According to r2SCAN+rVV10, an O atom (in H2O; bonded to 2 H, and to In of the surface; donating an H bond to O) of reacted H2O2 (split into O (on P) and H2O (on In)) on pristine InP(110) (surface coverage 0.68 nm⁻²) (remark: other products may be lower) has a shortest bond length O-H of 0.97 Å, a longest bond length O-H of 1.02 Å, a bond length O-In (to the surface) of 2.25 Å, a hydrogen-bond length from H to its acceptor (donated to O) of 1.55 Å and a height above the adsorbate-free surface's top heavy atom of 1.1 Å.

At the r2SCAN+rVV10 level, a surface O atom (bonded to 2 H and Zn; donating an H bond to O; 0.6 Å above the adsorbate-free surface's top heavy atom) beside intact adsorbed CO on hydroxylated wurtzite ZnO(0001) (5.6 bridging OH/nm²) (surface coverage 0.92 nm⁻²) (remark: the slab has an unscreened polarization field; a bond of the surface opens) shows a shortest bond length O-H of 0.96 Å, a longest bond length O-H of 1.03 Å, a bond length O-Zn of 2.07 Å and a hydrogen-bond length from H to its acceptor (donated to O) of 1.53 Å.